DFT results

Within LDA, lutetium sulfide (space group R-3m) is found to have an optical absorption threshold at 10 per micron of 2.755 eV, a 589 nm reflectivity of 25.09 %, a n(589 nm) of 3.008, an Im(ñ) at 589 nm of 0.000, a n(193 nm) of 2.023 and an Im(ñ) at 193 nm of 1.797.

Within HLE17, chalcopyrite CdGeP2 (space group I-42d) (+2.4% biaxial strain in the (110) plane, other dimensions held) is found to have an optical absorption threshold at 10 per micron of 1.901 eV, a 589 nm reflectivity of 39.42 %, a n(589 nm) of 4.062, an Im(ñ) at 589 nm of 1.093, a n(193 nm) of 1.539 and an Im(ñ) at 193 nm of 2.213. Measurements on unstrained CdGeP2 (chalcopyrite, I-42d) find a refractive index of 3.15 (at 10600 nm).

Within GGA-PBEsol, ordered CuBS1.5Se0.5 (space group Pc) (uniaxial strain ∥ [100]: -1.5%) is found to have an optical absorption threshold at 10 per micron of 2.718 eV, a 589 nm reflectivity of 30.92 %, a n(589 nm) of 3.504, an Im(ñ) at 589 nm of 0.036, a n(193 nm) of 2.673 and an Im(ñ) at 193 nm of 1.569.

RbIBr6 (space group R-3m) was studied in HLE16, where its optical absorption threshold at 10 per micron equals 1.055 eV, its 589 nm reflectivity equals 58.10 %, its n(589 nm) equals 1.201, its Im(ñ) at 589 nm equals 2.573, its n(193 nm) equals 0.810 and its Im(ñ) at 193 nm equals 0.474.

Within r²SCAN, Tl2ZnF4 (space group I4/mmm) is found to have an optical absorption threshold at 10 per micron of 4.276 eV, a 589 nm reflectivity of 10.16 %, a n(589 nm) of 1.936, an Im(ñ) at 589 nm of 0.000, a n(193 nm) of 1.851 and an Im(ñ) at 193 nm of 0.756.

ScBiCu2Se4 (space group I-42m) was studied in r²SCAN, where its optical absorption threshold at 10 per micron equals 1.389 eV, its 589 nm reflectivity equals 36.35 %, its n(589 nm) equals 3.597, its Im(ñ) at 589 nm equals 1.214, its n(193 nm) equals 1.516 and its Im(ñ) at 193 nm equals 1.564.

Within rSCAN, LiBSe2 (space group I-42d) is found to have an optical absorption threshold at 10 per micron of 4.142 eV, a 589 nm reflectivity of 20.01 %, a n(589 nm) of 2.619, an Im(ñ) at 589 nm of 0.000, a n(193 nm) of 2.504 and an Im(ñ) at 193 nm of 2.495.

Be3Pb3S2Se4 (space group Cm) (uniaxial strain ∥ [010]: +0.75%) was studied in HSE06, where its optical absorption threshold at 10 per micron equals 2.525 eV, its n(193 nm) equals 1.988 and its Im(ñ) at 193 nm equals 2.042.

InCd2NaS4 (space group Pmm2) was studied in B1WC, where its optical absorption threshold at 10 per micron equals 3.152 eV, its 589 nm reflectivity equals 17.33 %, its n(589 nm) equals 2.425, its Im(ñ) at 589 nm equals 0.060, its n(193 nm) equals 2.403 and its Im(ñ) at 193 nm equals 1.272.

orthorhombic perovskite yttrium scandate (uniaxial strain ∥ [001]: -1%) was studied in HSE06, where its optical absorption threshold at 10 per micron equals 6.668 eV, its 589 nm reflectivity equals 11.22 %, its n(589 nm) equals 2.007, its Im(ñ) at 589 nm equals 0.000, its n(193 nm) equals 2.671 and its Im(ñ) at 193 nm equals 0.017.

Within PBEsol+D3(BJ), CuSrSeF (space group P4/nmm) is found to have an optical absorption threshold at 10 per micron of 2.689 eV, a 589 nm reflectivity of 24.75 %, a n(589 nm) of 2.966, an Im(ñ) at 589 nm of 0.190, a n(193 nm) of 3.030 and an Im(ñ) at 193 nm of 1.565.

Within GGA-PBEsol, cadmium metaniobate (space group C2/m) ((001) biaxial strain, ε∥ = -3.6%, ε⊥ = 0) is found to have an optical absorption threshold at 10 per micron of 4.109 eV, a 589 nm reflectivity of 16.05 %, a n(589 nm) of 2.337, an Im(ñ) at 589 nm of 0.000, a n(193 nm) of 2.016 and an Im(ñ) at 193 nm of 1.342.